GaAlN2 [P3m1], P3m1 order with 12% unlike pairs by RPBE+D3 (remark: doubtful: it includes the strain energy of another functional's geometry) → ΔE relative to the P3m1 ordered structure (25% unlike pairs) -0.313 meV/atom
hexagonal TaSiC$_{2}$ [P6$_{3}$mc], P3m1 ordered phase, 50% dissimilar pairs by PET-OMat-S (machine-learned potential) → ΔE relative to the P3m1 ordered structure (25% unlike pairs) 76.71 meV/atom
trigonal ordered In$_{0.5}$Al$_{0.5}$N [P3m1], P3m1 ordered phase, 12% dissimilar pairs by r2SCAN (remark: doubtful: it includes the strain energy of another functional's geometry) → ΔE relative to the P3m1 ordered structure (25% unlike pairs) 0.405 meV/atom
trigonal ordered Cd$_{0.5}$Zn$_{0.5}$S [P3m1], P3m1 ordered phase, 12% dissimilar pairs by PBEsol → ΔE relative to the P3m1 ordered structure (25% unlike pairs) -0.095 meV/atom
trigonal ordered In$_{0.5}$Ga$_{0.5}$N [P3m1], P3m1 ordered phase, 12% dissimilar pairs by PBEsol → ΔE relative to the P3m1 ordered structure (25% unlike pairs) 0.122 meV/atom
trigonal ordered Mg$_{0.5}$Zn$_{0.5}$Se [P3m1], P3m1 ordered phase, 12% dissimilar pairs by SCAN (remark: doubtful: it includes the strain energy of another functional's geometry) → ΔE relative to the P3m1 ordered structure (25% unlike pairs) -1.925 meV/atom
trigonal ordered In$_{0.5}$Ga$_{0.5}$P [P3m1], P3m1 ordered phase, 38% dissimilar pairs by LDA → ΔE relative to the P3m1 ordered structure (25% unlike pairs) -0.106 meV/atom
trigonal ordered In$_{0.5}$Sc$_{0.5}$N [P3m1], P3m1 ordered phase, 38% dissimilar pairs by PBE0 (remark: doubtful: it includes the strain energy of another functional's geometry) → ΔE relative to the P3m1 ordered structure (25% unlike pairs) 2.825 meV/atom